First-principles data

At the MS1 level, the (100) facet of dinickel silicide (Ni2Si) (P4/nmm, #129) (5.1 Å slab) (remark: doubtful: it includes the strain energy of another functional's geometry) shows a surface energy of 2.12 J/m2.
According to HISS+SOC, a SnSrF6(001) slab (Fm-3m, #225) (4.4 Å slab) has an ionization energy of 11.22 eV.
According to r2SCAN+D3(BJ), Ga3Al2InSe5S (Cm, #8) has a density of 4.476 g/cm³, a mean distance to the nearest neighbour of 2.416 Å, a lattice constant a of 16.35 Å, a lattice constant b of 3.766 Å, a lattice constant c of 11.90 Å and a β of the conventional cell of 125.4 °.
At the hybrid DFT (HSE06) level, Sr3FeN3 (P63/m) shows a density of states within about 0.4 eV of the Fermi level of 0.158 states/eV per atom and a largest spin moment on one atom of 2.054 μB.
At the DFT (PBEsol) level, a Nb2Si(101) slab (I4/mcm, #140) (7.8 Å slab) shows a surface energy of 2.64 J/m2.
At the DFT (PBEsol) level, an Ag2Pt3(110) slab (I4/mmm, #139) (7.8 Å slab) shows a surface energy of 1.73 J/m2.
According to PET-OMat-S (machine-learned potential), the neutral Sb_{i} defect in Ag2HfCaSb4 (P4mm, #99) (32 atoms per supercell, pure elements as reference) has a formation energy of 2.60 eV.
At the DFT (r2SCAN) level, the neutral V_{Rb} defect in Li4RbCsSb2 (Pmm2, #25) (cell size N_atoms = 32) shows a mean outward shift of the defect site's first shell of neighbours of -0.002 Å and a largest shift of a host atom of 0.159 Å.
According to DFT (LDA), an Al3CuRu2(100) slab (P4/nmm, #129) (10.6 Å slab) (remark: doubtful: it includes the strain energy of another functional's geometry) has a surface energy of 2.26 J/m2.
According to DFT (r2SCAN), the Cl_{N} defect (3-fold site) in Hf3BaN4 (P6_3/mmc, #194) (1 of 24 replaced) has a lattice constant a of 3.288 Å, a lattice constant c of 23.54 Å, a mean distance from the doped site to its 3 nearest neighbours of 2.597 Å and a change in volume per atom of 2.300 %.
According to MS0, the Sn_{Mg} defect in ordered Mg0.5Zn0.5La2 (P4/mmm, #123) (1 of 4 replaced) has a density of states within about 0.4 eV of the Fermi level of 1.187 states/eV per atom.
At the optB88-vdW level, Al6GaZn5Hf4 (Cm, #8) (distant pair) (remark: doubtful: it includes the strain energy of another functional's geometry) shows an interaction energy of the pair (negative for attraction) of 0.028 eV.